Simulation summary

According to PBE, Ge2ZrSnO6 [Fm-3m] has a conduction-band effective mass of 0.31 m0.